Q: What does TM give for a neutral Pd-site vacancy (VPd) (site 5 of 5) in ZrPd14In [P4/mmm, no. 123] (supercell of 32 atoms)?
A: The DOS near E_F (about ±0.4 eV) is 1.020 states/eV per atom.

Q: What does r2SCAN give for Cd substituting for Cu (site 2 of 2) in Co7Ag5Cu2 [P3m1] (16.7% Cd)?
A: The DOS near E_F (about ±0.4 eV) is 0.603 states/eV per atom, the spin polarization ratio near the Fermi energy is -55.44 %, the total spin moment per cell is 39.53 μ_B and the maximum local spin moment is 2.043 μ_B.

Q: What does rMS-RPBEl give for NbRh [P4/mmm, no. 123]?
A: The DOS near E_F (about ±0.4 eV) is 0.821 states/eV per atom.

Q: What does vdW-DF3-opt2 give for YCu3P2 [P-3m1, no. 164]?
A: The DOS near E_F (about ±0.4 eV) is 0.110 states/eV per atom.

Q: What does PBEsol give for Zr3GeSi [Cmmm, no. 65]?
A: The DOS near E_F (about ±0.4 eV) is 0.702 states/eV per atom.

Task: estimate the TM result for Fe substituting for Mo (FeMo) in D019 MoIr3 (1/6 substitution).
Answer: DOS near E_F (about ±0.4 eV) 0.589 states/eV per atom, spin polarization ratio near the Fermi energy 1.37 %, total spin moment per cell 4.349 μ_B and maximum local spin moment 3.190 μ_B

Q: What does BEEF-vdW give for Au2Cu3InSn6 [Cm, no. 8]?
A: The DOS near E_F (about ±0.4 eV) is 0.362 states/eV per atom.

Task: estimate the r2SCAN result for Ca6Sn2NS [Fm-3m, no. 225].
Answer: DOS near E_F (about ±0.4 eV) 0.474 states/eV per atom

Q: What does LDA give for a neutral La-site vacancy (VLa) (8-fold site) in La8AgGa2 [P-1, no. 2] (supercell of 33 atoms)?
A: The DOS near E_F (about ±0.4 eV) is 1.103 states/eV per atom.

Q: What does r2SCAN-L give for HfZrAl [P63/mmc, no. 194]?
A: The DOS near E_F (about ±0.4 eV) is 0.878 states/eV per atom and the excess enthalpy over a mechanical mixture of P63/mmc Zr2Al and P63/mmc Hf2Al is 8.399 meV/atom.

Q: What does r2SCAN give for a neutral In-site vacancy (VIn) (site 1 of 5) in Mg3AgIn12 [P4/mmm, no. 123] (supercell of 32 atoms)?
A: The DOS near E_F (about ±0.4 eV) is 0.414 states/eV per atom.

Task: estimate the r2SCAN result for Co substituting for Cu (CoCu) (site 1 of 2) in Ba2YCu4O8 [Cmmm, no. 65] (doped with 12.5% cobalt) (remark: doubtful: the cells may be in different spin or electronic states, so their differences needn't come from the stated change).
Answer: DOS near E_F (about ±0.4 eV) 0.151 states/eV per atom